## rhombohedral TiMoC2 (R-3m)
PBEsol results
calculated density: 7.00 g cm⁻³
signed distance to the hull of all other phases (positive above): 103 meV/atom
density of states at the Fermi level: 0.32 per eV per atom